| crystal | space group | method | remark | heat of formation [eV/atom] |
|---|---|---|---|---|
| GeSiO4 | I-4 | RPA@r2SCAN | - | -2.42 |
| CdMnTe2 | Pmm2 | HSE06 | not the ground state | -0.66 |
| VGaRu2 | P4/mmm | SevenNet-l3i5 (machine-learned potential) | - | -0.32 |
| Cs2ScCl5 | P4/mmm | LDA | doubtful: it includes the strain energy of another functional's geometry | -2.31 |
| Cd3S2Te | P3m1 | PET-OMat-S+D3(BJ) (machine-learned potential) | - | -0.53 |
| Pb2Zn2Se3Te | Pm | PET-OMAD-S (machine-learned potential) | - | -0.46 |
| Ca2Zn2AsS2Cl | Imm2 | WC | doubtful: it relaxed to a cell whose proportions differ from the given one's by over 8% | -1.22 |
| CaIn2TiO6 | R3 | vdW-DF-cx | doubtful: it includes the strain energy of another functional's geometry | -2.50 |